At the r²SCAN+D3(BJ) level, trigonal Se (P3121) (+0.8% biaxial strain in the (11-20) plane) shows a strain-induced change in total energy of 0.580 meV/atom and a mean in-plane stress σ∥ (positive = tensile) of 0.445 GPa.
According to DFT-PBEsol, triclinic ordered RuAl0.75In2.25 (P1) ((001)-plane biaxial strain: +2.4%, cell clamped out of plane) has a strain-induced change in total energy of 15.47 meV/atom and a mean in-plane stress σ∥ (positive = tensile) of 4.718 GPa.
At the WC level, zircon-type HfSiO4 (+2% isotropic strain within the (100) plane) shows a strain-induced change in total energy of 14.19 meV/atom and a mean in-plane stress σ∥ (positive = tensile) of 10.25 GPa.
At the DFT-PBEsol level, hexagonal Al5C3N (P6_3mc) (-1.5% isotropic strain within the (10-10) plane) shows a strain-induced change in total energy of 5.945 meV/atom and a mean in-plane stress σ∥ (positive = tensile) of -5.720 GPa.
According to EAM (force field), trigonal Fe2Co (P-3m1) (+3% isotropic strain within the (0001) plane) has a strain-induced change in total energy of 23.63 meV/atom and a mean in-plane stress σ∥ (positive = tensile) of 10.41 GPa.
According to EAM (force field), orthorhombic ordered Mo0.25W0.75 (Immm) (-2% isotropic strain within the (010) plane) has a strain-induced change in total energy of 22.46 meV/atom and a mean in-plane stress σ∥ (positive = tensile) of -11.76 GPa.
According to PET-OMat-S (machine-learned potential), tetragonal rutile SnO2 (+1.2% isotropic strain within the (110) plane) has a strain-induced change in total energy of 5.032 meV/atom and a mean in-plane stress σ∥ (positive = tensile) of 5.174 GPa.
At the DFT-PBEsol level, MgGeN2 (R-3m) (-0.5% uniaxial strain along [11-20]) shows a strain-induced change in total energy of 0.261 meV/atom and a longitudinal stress in uniaxial tension (+) or compression (−) of -2.075 GPa.
According to DFT-r2SCAN, orthorhombic Al3NPAs (Imm2) (under uniaxial strain of -0.5% in the [010] direction) has a strain-induced change in total energy of 0.209 meV/atom and a longitudinal stress in uniaxial tension (+) or compression (−) of -0.804 GPa.
According to DFT-PBEsol, fluorite CaF2 ([110] axis strained by +1.5%, remaining dimensions unchanged) has a strain-induced change in total energy of 1.259 meV/atom and a longitudinal stress in uniaxial tension (+) or compression (−) of 1.995 GPa.
At the GFN1-xTB (tight binding) level, Ga3AlP2As2 (P3m1) (+2.4% uniaxial strain along [1-100]) shows a strain-induced change in total energy of 3.646 meV/atom and a longitudinal stress in uniaxial tension (+) or compression (−) of 2.174 GPa.
According to r²SCAN+D4, trigonal MgCd2S3 (P-3m1) (-1.5% isotropic strain within the (0001) plane) has a strain-induced change in total energy of 4.582 meV/atom and a mean in-plane stress σ∥ (positive = tensile) of -2.403 GPa.
At the SG4 level, tetragonal K2HgSnSe4 (I-42m) (-1.5% isotropic strain within the (001) plane) shows a strain-induced change in total energy of 2.016 meV/atom and a mean in-plane stress σ∥ (positive = tensile) of -0.756 GPa.
According to EAM (force field), Pt3Ag2Cu (P-3m1) (+2% uniaxial strain along [11-20], other dimensions held) has a strain-induced change in total energy of 5.653 meV/atom and a longitudinal stress in uniaxial tension (+) or compression (−) of 5.993 GPa.
According to PET-OMAD-S (machine-learned potential), tetragonal Cu3AsSe4 (I-42m) ([001] axis strained by +1.6%, remaining dimensions unchanged) has a strain-induced change in total energy of 1.431 meV/atom and a longitudinal stress in uniaxial tension (+) or compression (−) of 1.358 GPa.
According to PET-OMat-S (machine-learned potential), trigonal SrMoF6 (P312) (-0.8% isotropic strain within the (11-20) plane) has a strain-induced change in total energy of 0.201 meV/atom and a mean in-plane stress σ∥ (positive = tensile) of -0.231 GPa.
According to r²SCAN+rVV10, SnPtS2Se2 (P-3m1) (-1% biaxial strain in the (0001) plane) has a strain-induced change in total energy of 2.323 meV/atom and a mean in-plane stress σ∥ (positive = tensile) of -1.641 GPa.
According to MACE-MPA-0+D3(BJ) (machine-learned potential), orthorhombic Ge2N2O (Imm2) (+0.8% isotropic strain within the (001) plane) has a strain-induced change in total energy of 1.037 meV/atom and a mean in-plane stress σ∥ (positive = tensile) of 1.515 GPa.
At the DFT-PBEsol level, tetragonal ordered ZnS0.25Se0.75 (I-42m) (under uniaxial strain of +2% in the [001] direction) shows a strain-induced change in total energy of 1.407 meV/atom and a longitudinal stress in uniaxial tension (+) or compression (−) of 1.073 GPa.
At the DFT-PBEsol level, zinc-blende GaN (F-43m) (-2.4% biaxial strain in the (001) plane, other dimensions held) shows a strain-induced change in total energy of 18.31 meV/atom and a mean in-plane stress σ∥ (positive = tensile) of -11.12 GPa.
According to DFT (LDA), trigonal AlSnTe3 (P-31m) (+1% isotropic strain within the (0001) plane) has a strain-induced change in total energy of 1.908 meV/atom and a mean in-plane stress σ∥ (positive = tensile) of 1.049 GPa.
According to PET-OMat-S (machine-learned potential), B20 RuGe (under uniaxial strain of -1% in the [111] direction) has a strain-induced change in total energy of 1.071 meV/atom and a longitudinal stress in uniaxial tension (+) or compression (−) of -2.441 GPa.
At the rVV10 level, γ-InSe (R3m) (+1.5% shear, axes [1-100] and [0001]) shows a strain-induced change in total energy of 0.221 meV/atom and a τ of 0.157 GPa.
At the DFT-HSE06 level, cubic WMnFeAl (F-43m) (+2% isotropic strain within the (001) plane) shows a strain-induced change in total energy of 16.60 meV/atom and a mean in-plane stress σ∥ (positive = tensile) of 10.64 GPa.